Simulation summary

Crystal  Symmetry  Theory  Result
thallium pentaphosphide  Pmc2$_1$, No. 26  r2SCAN  frequency of the most intense Raman mode 414 cm^-1; area fraction of the most intense Raman line in per cent 25; scattering efficiency per unit path length and solid angle of the strongest Raman peak 4500 ×10⁻⁹ per cm per sr; total Raman scattering efficiency S 18000 ×10⁻⁹ per cm per sr; average electronic contribution to the dielectric constant 10.15
sodium bromate  P2$_1$3, No. 198  r2SCAN  frequency of the most intense Raman mode 803 cm^-1; area fraction of the most intense Raman line in per cent 41; scattering efficiency per unit path length and solid angle of the strongest Raman peak 400 ×10⁻⁹ per cm per sr; total Raman scattering efficiency S 990 ×10⁻⁹ per cm per sr; average electronic contribution to the dielectric constant 2.67
InO$_8$P$_2$Sc  I$\bar{4}$m2, No. 119  r2SCAN  frequency of the most intense Raman mode 1012 cm^-1; area fraction of the most intense Raman line in per cent 17; scattering efficiency per unit path length and solid angle of the strongest Raman peak 35 ×10⁻⁹ per cm per sr; total Raman scattering efficiency S 200 ×10⁻⁹ per cm per sr; average electronic contribution to the dielectric constant 3.40
Bi$_2$O$_9$W$_2$  Pbcn, No. 60  r2SCAN  frequency of the most intense Raman mode 798 cm^-1; area fraction of the most intense Raman line in per cent 28; scattering efficiency per unit path length and solid angle of the strongest Raman peak 1700 ×10⁻⁹ per cm per sr; total Raman scattering efficiency S 6000 ×10⁻⁹ per cm per sr; average electronic contribution to the dielectric constant 5.58
NNaSn  P6$_3$mc, No. 186  r2SCAN+rVV10 and r2SCAN  frequency of the most intense Raman mode 497 cm^-1; area fraction of the most intense Raman line in per cent 49; scattering efficiency per unit path length and solid angle of the strongest Raman peak 600 ×10⁻⁹ per cm per sr; total Raman scattering efficiency S 1200 ×10⁻⁹ per cm per sr; average electronic contribution to the dielectric constant 7.35
C15 YFe2  Fd-3m  r2SCAN  frequency of the most intense Raman mode 181 cm^-1
GaInMgO$_4$  R3m, No. 160  r2SCAN  frequency of the most intense Raman mode 598 cm^-1; area fraction of the most intense Raman line in per cent 39; scattering efficiency per unit path length and solid angle of the strongest Raman peak 37 ×10⁻⁹ per cm per sr; total Raman scattering efficiency S 96 ×10⁻⁹ per cm per sr; average electronic contribution to the dielectric constant 3.67
CdZnSe2  P3m1  r2SCAN+rVV10 and r2SCAN  frequency of the most intense Raman mode 151 cm^-1; area fraction of the most intense Raman line in per cent 64; scattering efficiency per unit path length and solid angle of the strongest Raman peak 180 ×10⁻⁹ per cm per sr; total Raman scattering efficiency S 280 ×10⁻⁹ per cm per sr; average electronic contribution to the dielectric constant 6.40
half-Heusler HfRhSb  F-43m  r2SCAN  frequency of the most intense Raman mode 202 cm^-1; area fraction of the most intense Raman line in per cent 56; scattering efficiency per unit path length and solid angle of the strongest Raman peak 3400 ×10⁻⁹ per cm per sr; total Raman scattering efficiency S 6000 ×10⁻⁹ per cm per sr; average electronic contribution to the dielectric constant 14.57
CsH$_4$LiN$_2$  P6$_2$22, No. 180  r2SCAN  frequency of the most intense Raman mode 3414 cm^-1; area fraction of the most intense Raman line in per cent 24; scattering efficiency per unit path length and solid angle of the strongest Raman peak 150 ×10⁻⁹ per cm per sr; total Raman scattering efficiency S 620 ×10⁻⁹ per cm per sr; average electronic contribution to the dielectric constant 2.88
1T-SSeSn  -  r2SCAN+rVV10 and r2SCAN  frequency of the most intense Raman mode 228 cm^-1; area fraction of the most intense Raman line in per cent 80; scattering efficiency per unit path length and solid angle of the strongest Raman peak 9500 ×10⁻⁹ per cm per sr; total Raman scattering efficiency S 12000 ×10⁻⁹ per cm per sr; average electronic contribution to the dielectric constant 7.90
AlCdSbTe  R3m, No. 160  r2SCAN+rVV10 and r2SCAN  frequency of the most intense Raman mode 305 cm^-1; area fraction of the most intense Raman line in per cent 48; scattering efficiency per unit path length and solid angle of the strongest Raman peak 770 ×10⁻⁹ per cm per sr; total Raman scattering efficiency S 1600 ×10⁻⁹ per cm per sr; average electronic contribution to the dielectric constant 8.96